Computed values

At the r2SCAN+rVV10 level, the ligand transfer F* + AlCl(CH3)2 → Cl* + AlF(CH3)2, which hands Cl to the added Zr atom (originally bonded to 6 F; already with 2 Cl in place of as many F) on β-ZrF₄(100) decorated with a single ZrF₄ unit (1.54 nm² supercell) shows a Bader charge of the reacting Zr atom at the transition state of 2.64 e, a Bader charge of the reacting F atom at the transition state of -0.79 e, a Bader charge of the reacting Al atom at the transition state of 2.35 e and a Bader charge of the reacting Cl atom at the transition state of -0.60 e. At the r2SCAN+rVV10 level, the etch step HF(g) → F (on 1 Zr) + H (on 1 O) (HF splitting its H-F bond, starting over Zr and O) on hydroxylated m-ZrO₂(1̄11) (2.3 terminal OH, 2.3 bridging OH, 2.3 H₂O per nm²) (cell area 1.33 nm²) (remark: charges from the smooth valence density) shows a Bader charge of the reacting Zr atom at the transition state of 2.68 e, a Bader charge of the reacting O atom at the transition state of -1.37 e, a Bader charge of the reacting F atom at the transition state of -0.80 e and a Bader charge of the reacting H atom at the transition state of 0.69 e.